[r2SCAN] CrTiCN (P4/mmm) (remark: not the ground state): density of states within about 0.2 eV of the Fermi energy = 0.222 states/eV per atom, mean carrier speed at the Fermi energy = 3.797 10⁵ m/s, spin polarisation in the vicinity of the Fermi level = 51.03 %, maximum local spin moment = 2.265 μB
[PBE+rVV10L] ordered MoS0.5Se1.5, 2D sheet, ΔL/L0 = +2% along the in-plane direction orthogonal to a shortest lattice vector, other dimensions clamped (remark: doubtful): electron affinity = 3.92 eV
[r2SCAN] CuCrSiO4 (Pnma): maximum local spin moment = 3.000 μB
[PBEsol] wurtzite GaSb (P63mc), +1% biaxial strain in the (0001) plane, other dimensions held: mean NN distance = 2.663 Å, minimum distance from Ga to its nearest neighbors = 2.663 Å, longest Ga–X distance (X = first-shell neighbor) = 2.665 Å
[PBE] sodium orthosilicate (P-1), uniaxial strain ∥ [010]: -2%: energy difference ΔE with respect to the unstrained lattice = 1.499 meV atom⁻¹, uniaxial stress (+ tensile, − compressive) = -1.769 GPa
[PBEsol] Li5SbO5 (C2/m), uniaxial strain ∥ [001]: +3%: longest Li–X distance (X = first-shell neighbor) = 2.236 Å, mean ε_trans = -0.445 %
[r2SCAN+D3(BJ)] ordered Ge0.25Si0.75O2 (P3), external pressure of 6 GPa: average volume per atom = 14.3 A^3/atom
[HSE06] germanium telluride, 2D sheet: electron affinity = 3.29 eV
[r2SCAN+rVV10] ordered Sn0.5Ge0.5S (P4mm): E_form = -0.27 eV atom⁻¹
[PBEsol+D3] Al3As2Sb (C222_1) (remark: doubtful: it includes the strain energy of another functional's geometry): ΔE relative to the I-4m2 configuration = -7.035 meV atom⁻¹
[PBEsol] ZrTaSiGe (Pmm2): density of states within about 0.2 eV of the Fermi energy = 0.418 states/eV per atom
[rVV10] ordered Sn0.5Ge0.5Sb2S4 (R-3m): average volume per atom = 24.6 A^3/atom
[PBEsol] YPb3 intermetallic (Pm-3m): isotropic shear modulus μ (Hill approximation) = 12.83 GPa, isotropic Young's modulus in the Voigt–Reuss–Hill (VRH) scheme = 35.79 GPa, C11 = 63.64 GPa, C12 = 53.04 GPa, C44 = 22.86 GPa, unscreened plasma energy averaged over polarisation directions = 6.800 eV
[r2SCAN+SOC] Li3Cd intermetallic (Fm-3m): average volume per atom = 18.3 A^3/atom
[PBE] ordered Zr0.5Ti0.5 (Pm-3m), external pressure of 15 GPa: density of states within about 0.2 eV of the Fermi energy = 1.687 states/eV per atom, mean carrier speed at the Fermi energy = 3.710 10⁵ m/s
[AM05] ZnSiCl6 (P-3) (remark: doubtful): directionally averaged hole effective mass (harmonic mean) = 3.637 m0
[PBEsol] Hf3Ge3N8 (Imm2): average volume per atom = 11.9 A^3/atom
[PET-OMAD-S (machine-learned potential)] Bi3SbSeTe5 (Cm): average volume per atom = 32.2 A^3/atom
[PBEsol] silver copper chromium oxide AgCuCr2O4 (C2/m): average volume per atom = 11.2 A^3/atom
[HSE06@PBE] GaAlBN3 (P3m1), external pressure of 6 GPa: calculated E_gap = 4.79 eV
[rev-vdW-DF2] Ga3B3N4As2 (P3m1), lattice parameters set to Ga3B3N4P2 values: mean NN distance = 1.915 Å, d_avg (As site to first-shell neighbours) = 2.726 Å
[r2SCAN] CsRbClI (P4mm), -1.2% biaxial strain in the (001) plane: effective mass of electrons = 0.39 m0
[PBE] rock-salt GaN (Fm-3m), -4.5% biaxial strain in the (001) plane: lowest zone-centre optic mode frequency (negative when imaginary) = -249.1 cm⁻¹
[AM05] NaTiNBr (R3m), +3% equibiaxial strain in (0001) (remark: doubtful): density of states within about 0.2 eV of the Fermi energy = 0.380 states/eV per atom, spin polarisation in the vicinity of the Fermi level = 90.37 %